Calculated properties

crystal  system  method  remark  result
NiAl (CsCl prototype), Σ5 (310)[001] symmetric tilt GB, Si on Ni site  substituting for Ni 2.0 Å from the boundary plane, one solute atom per 0.78 nm²  r2SCAN  not checked against measurements  bulk-to-segregation-site energy difference for the solute, substitutional in bulk NiAl as reference (negative = exothermic segregation) -0.36 eV
formation of EtCp_ads and H_ads from EtCpH_ads on the Ir(211) slab  EtCpH: 1-ethylcyclopentadiene  rev-vdW-DF2  this method missed its lab check  activation barrier relative to the adsorbed reactant 0.68 eV; transition-state level on the energy profile, with the gas-phase reactant as zero -2.81 eV
Hf(NEtMe)4 adsorbed on 4H-SiC(0001), with one OH on each top Si atom  coverage 0.56 per nm², intact  r2SCAN+rVV10  an idealized termination  d_min(H_ads···O_surf), nonbonded 2.41 Å; largest Hf-N bond length change upon adsorption 0.054 Å
the reaction SiH2OC(CH3)(CHC(CH3)(O))* → acac* + SiH2* on Co/Si-terminated CoSi(100)  acac: acetylacetonate  RPBE//rev-vdW-DF2  further bonds break past the saddle  activation barrier relative to the adsorbed reactant 1.21 eV